Calculated properties

Within r2SCAN, P in an interstitial position in rhombohedral ordered Hf$_{0.5}$Zr$_{0.5}$N (space group R$\bar{3}$m, #166) (remark: with one N atom pushed out of its site) is found to have a binding energy E$_b$ of one inserted P atom of -5.54 eV and an excess volume of the cell with one added P atom over the pristine cell of 21.5 Å3.
P in an interstitial position in cubic Fe$_2$Pd (space group Fd$\bar{3}$m, #227) was studied in r2SCAN, where its binding energy E$_b$ of one inserted P atom equals -0.98 eV, its excess volume of the cell with one added P atom over the pristine cell equals 18.4 Å3 and its total magnetic moment of the cell with one extra P atom relative to the pristine cell equals -1.27 μB.
P in an interstitial position in tetragonal Ti$_3$Cu$_2$ (space group I4/mmm, #139) was studied in r2SCAN, where its binding energy E$_b$ of one inserted P atom equals 1.83 eV, its excess volume of the cell with one added P atom over the pristine cell equals 19.8 Å3 and its total magnetic moment of the cell with one extra P atom relative to the pristine cell equals 0.02 μB.
Interstitial P in rhombohedral NaMg$_4$P$_3$ (space group R$\bar{3}$m, #166) was studied in r2SCAN, where its binding energy E$_b$ of one inserted P atom equals -1.74 eV, its excess volume of the cell with one added P atom over the pristine cell equals 32.1 Å3 and its total magnetic moment of the cell with one extra P atom relative to the pristine cell equals 1 μB.
Within r2SCAN, P in an interstitial position in monoclinic Mg$_2$C$_3$ (magnesium sesquicarbide) (space group C2/m, #12) is found to have a binding energy E$_b$ of one inserted P atom of -3.83 eV, an excess volume of the cell with one added P atom over the pristine cell of 33.1 Å3 and a total magnetic moment of the cell with one extra P atom relative to the pristine cell of 1 μB.
Within r2SCAN, P in an interstitial position in orthorhombic Cu$_5$Ge$_2$ (space group Cmcm, #63) (remark: with one Cu atom pushed out of its site, sensitive to the k-mesh, with the framework broken) is found to have a binding energy E$_b$ of one inserted P atom of -0.43 eV.
Within r2SCAN, P in an interstitial position in orthorhombic Zr$_3$RuO (space group Cmcm, #63) (remark: with one O atom pushed out of its site, with the framework broken) is found to have a binding energy E$_b$ of one inserted P atom of 0.41 eV.
Within r2SCAN, P in an interstitial position in monoclinic Ba$_2$Pd$_9$Sb$_3$ (space group C2/c, #15) is found to have a binding energy E$_b$ of one inserted P atom of 0.38 eV, an excess volume of the cell with one added P atom over the pristine cell of 19.5 Å3 and a total magnetic moment of the cell with one extra P atom relative to the pristine cell of 0.00 μB.
Within r2SCAN, P in an interstitial position in tetragonal ZnBe$_3$O$_4$ (space group I$\bar{4}$2m, #121) is found to have a binding energy E$_b$ of one inserted P atom of -7.77 eV, an excess volume of the cell with one added P atom over the pristine cell of 20.7 Å3 and a total magnetic moment of the cell with one extra P atom relative to the pristine cell of 1 μB.
Within r2SCAN, P in an interstitial position in rhombohedral Ni$_3$Si$_4$ (space group R$\bar{3}$m, #166) (remark: with one Ni atom pushed out of its site, with the framework broken) is found to have a binding energy E$_b$ of one inserted P atom of -0.15 eV.
Interstitial P in Mn5GeSi2 (space group Amm2) was studied in r2SCAN, where its binding energy E$_b$ of one inserted P atom equals 0.11 eV, its excess volume of the cell with one added P atom over the pristine cell equals 8.6 Å3 and its total magnetic moment of the cell with one extra P atom relative to the pristine cell equals -1.3 μB.
Within r2SCAN+rVV10, interstitial P in Hg3CdTe4 (space group P-43m) (remark: with the framework broken) is found to have a binding energy E$_b$ of one inserted P atom of -2.22 eV.
Within r2SCAN, P in an interstitial position in rhombohedral Sr$_3$Y(BO$_3$)$_3$ (BOYS) (space group R$\bar{3}$, #148) (remark: with the framework broken) is found to have a binding energy E$_b$ of one inserted P atom of -3.57 eV.
P in an interstitial position in tetragonal ZnBeGe$_2$N$_4$ (space group I$\bar{4}$, #82) was studied in r2SCAN (remark: with one N atom pushed out of its site, with the framework broken), where its binding energy E$_b$ of one inserted P atom equals -6.64 eV.
P in an interstitial position in hexagonal CoGa$_2$Al$_6$ (space group P$\bar{6}$2m, #189) was studied in r2SCAN (remark: with the framework broken), where its binding energy E$_b$ of one inserted P atom equals 0.38 eV.
Interstitial P in CoNi7Si8 (space group P-1) was studied in r2SCAN (remark: with the framework broken), where its binding energy E$_b$ of one inserted P atom equals -2.42 eV.
Within r2SCAN, P in an interstitial position in beta-Ta$_3$Ge is found to have a binding energy E$_b$ of one inserted P atom of -0.17 eV, an excess volume of the cell with one added P atom over the pristine cell of 15.0 Å3 and a total magnetic moment of the cell with one extra P atom relative to the pristine cell of 0.00 μB.
Interstitial P in Ti6N (space group P-31m) was studied in r2SCAN, where its binding energy E$_b$ of one inserted P atom equals 1.35 eV, its excess volume of the cell with one added P atom over the pristine cell equals 18.0 Å3 and its total magnetic moment of the cell with one extra P atom relative to the pristine cell equals 0.00 μB.
Within r2SCAN, P in an interstitial position in perovskite SrBiO$_3$ (remark: may include the filling of a band, with the framework broken) is found to have a binding energy E$_b$ of one inserted P atom of 4.88 eV.
Within r2SCAN, P in an interstitial position in monoclinic Y$_3$Zn$_7$Ga$_4$ (space group C2/m, #12) (remark: with the framework broken) is found to have a binding energy E$_b$ of one inserted P atom of 0.00 eV.
Within r2SCAN, interstitial P in Hf3ZnN (space group Cmcm) (remark: with one N atom pushed out of its site, with the framework broken) is found to have a binding energy E$_b$ of one inserted P atom of -0.44 eV.
Within r2SCAN, P in an interstitial position in orthorhombic Ni$_3$B (trinickel boride) (space group Pnma, #62) (remark: with one B atom pushed out of its site, with the framework broken) is found to have a binding energy E$_b$ of one inserted P atom of 0.17 eV.
Within r2SCAN, P in an interstitial position in MAX-phase V$_2$GaC is found to have a binding energy E$_b$ of one inserted P atom of -2.58 eV, an excess volume of the cell with one added P atom over the pristine cell of 12.2 Å3 and a total magnetic moment of the cell with one extra P atom relative to the pristine cell of 0.00 μB.
Within r2SCAN, P in an interstitial position in Ti3P-type Ta$_3$Si is found to have a binding energy E$_b$ of one inserted P atom of -0.62 eV, an excess volume of the cell with one added P atom over the pristine cell of 15.2 Å3 and a total magnetic moment of the cell with one extra P atom relative to the pristine cell of 0.00 μB.
Within r2SCAN+rVV10, P in an interstitial position in trigonal HgSb$_2$ (space group P$\bar{3}$m1, #164) (remark: sensitive to the k-mesh, with the framework broken) is found to have a binding energy E$_b$ of one inserted P atom of -1.31 eV.
Within r2SCAN, interstitial P in Zr3Ta2C5 (space group R-3m) (remark: with one C atom pushed out of its site) is found to have a binding energy E$_b$ of one inserted P atom of -4.33 eV and an excess volume of the cell with one added P atom over the pristine cell of 15.5 Å3.
Interstitial P in Sc5TaN6 (space group C2/m) was studied in r2SCAN (remark: with one N atom pushed out of its site), where its binding energy E$_b$ of one inserted P atom equals -6.37 eV and its excess volume of the cell with one added P atom over the pristine cell equals 23.5 Å3.
Within r2SCAN, P in an interstitial position in monoclinic ZnRuO$_4$ (space group P2/c, #13) (remark: may include the filling of a band) is found to have a binding energy E$_b$ of one inserted P atom of 6.52 eV.
Within r2SCAN, interstitial P in SrNb4O6 (space group P4/mmm) (remark: with one O atom pushed out of its site) is found to have a binding energy E$_b$ of one inserted P atom of -2.17 eV and an excess volume of the cell with one added P atom over the pristine cell of 19.6 Å3.
P in an interstitial position in monoclinic Hf$_4$Co$_2$Cd$_5$ (space group P2/m, #10) was studied in r2SCAN (remark: with one Cd atom pushed out of its site, with the framework broken), where its binding energy E$_b$ of one inserted P atom equals 0.70 eV.
Within r2SCAN, interstitial P in Hf5Zr2N2 (space group C2/m) is found to have a binding energy E$_b$ of one inserted P atom of 2.06 eV, an excess volume of the cell with one added P atom over the pristine cell of 17.2 Å3 and a total magnetic moment of the cell with one extra P atom relative to the pristine cell of 0.00 μB.
Within r2SCAN, interstitial P in Ti4Ta2C5 (space group C2/m) is found to have a binding energy E$_b$ of one inserted P atom of -0.29 eV, an excess volume of the cell with one added P atom over the pristine cell of 11.4 Å3 and a total magnetic moment of the cell with one extra P atom relative to the pristine cell of 0.00 μB.